DFT-r2SCAN gives Ca₂LaNi₆Pt₃ (R-3m, no. 166) a size of the spin moment per nickel atom with spin-orbit interaction included of 0.48 μB and a net spin magnetic moment including spin–orbit interaction of 2.53 μB per formula unit. DFT-r2SCAN predicts that V₂CrGa (Ama2, no. 40) has an elastic constant C44 of 96.8 GPa, an elastic constant C55 of 69.2 GPa and an elastic constant C66 of 91.1 GPa. r2SCAN+U predicts that RbUGeO₅ (C2/c, no. 15) has a Ge 4s PDOS per atom integrated over occupied states of 0.6, an occupied Ge 4s band center relative to the valence band maximum of -7.67 eV, a Ge 4p PDOS per atom integrated over occupied states of 0.9, an occupied Ge 4p band center relative to the valence band maximum of -4.39 eV, an O 2p PDOS per atom integrated over occupied states of 4.8 and an occupied O 2p band center relative to the valence band maximum of -2.70 eV. DFT-r2SCAN gives VO2F (Cc) a hole band mass in a direction inclined at 17° to [100] of 2.2 m0, a hole effective mass at 17° from the c* axis of 7.2 m0 and a hole effective mass along the b axis of 9.7 m0. DFT-r2SCAN gives GdScGe (I4/mmm, no. 139) a DOS(E_F) of 0.44 per eV per atom. DFT-r2SCAN predicts that Rh₆GeB₃ (P2₁/m, no. 11) has a N_4d(E_F) of Rh in states/(eV·Rh atom) of 0.88, a N_4s(E_F) of Ge in states/(eV·Ge atom) of 0.065, a N_4p(E_F) of Ge in states/(eV·Ge atom) of 0.22 and a N_2p(E_F) of B in states/(eV·B atom) of 0.11. DFT-r2SCAN predicts that CrFe₄Pt (F-43m, no. 216) has a DOS(E_F) of 0.51 per eV per atom. DFT-r2SCAN predicts that La₂Ni₄AgSb₃ (P-4m2, no. 115) has a volume-normalised absorption cross-section of a small spherical particle in water over 400–700 nm of 19 μm²/μm³ and a volume-normalised absorption cross-section of a small spherical particle in water over 700–1350 nm of 7.2 μm²/μm³. r2SCAN shifted to the HSE06 gap gives Rb₂AuF₆ (C2/m, no. 12) a refractive index n for 589 nm light polarised at 13° to the c axis of 1.65, an index of refraction along b at a wavelength of 589 nm of 1.69 and a refractive index n at 13° from [100] (λ = 589 nm) of 1.81. DFT-r2SCAN predicts that YbAgSn (P-6m2, no. 187) has a reflectivity (450 nm) of 58 %, a reflectivity (550 nm) of 58 %, a reflectivity (633 nm) of 55 % and a reflectivity (650 nm) of 56 %. DFT-r2SCAN gives Nb₂PtSi₂ (C2/m, no. 12) a lightness in the CIE L*a*b* color space of 77, a colour parameter a* of 0.00, a colour coordinate b* of 2 and a chroma in the CIE L*a*b* colour space of 2. DFT-r2SCAN predicts that LaZn2Ge2 (P4/nmm) has a ⟨q_Bader⟩(La) of 1.54 e, a ⟨q_Bader⟩(Zn) of 0.04 e and a ⟨q_Bader⟩(Ge) of -0.81 e. DFT-r2SCAN predicts that EuZnSi (P6₃/mmc, no. 194) has a lightness in the CIE L*a*b* color space of 71, a colour parameter a* of -1, a colour coordinate b* of 7 and a chroma in the CIE L*a*b* colour space of 7. DFT-HSE06 gives K₂MgZn₃F₁₂ (R-3m, no. 166) a computed single-spin-channel band gap of 7.95 eV. DFT-r2SCAN predicts that ScRhCu₂ (I4/mmm, no. 139) has a principal component of the electric field gradient at the copper site of 0.42 ×10²¹ V/m², an electric field gradient asymmetry η at the copper nucleus of 0.00, a magnitude of C_Q(Cu) of 2.25 MHz and a highest Cu NQR frequency of 1.13 MHz. r2SCAN shifted to the HSE06 gap predicts that Ba₂La₂Ge₄O₁₃ (C2/c, no. 15) has a refractive index extrapolated to infinite wavelength of 1.81, an electronic part of the relative permittivity (ε_el) of 3.27, a refractive index at 589 nm of 1.83, a long-wavelength refractive-index anisotropy of 0.030, a birefringence at 589 nm of 0.031 and an Abbe number of 49.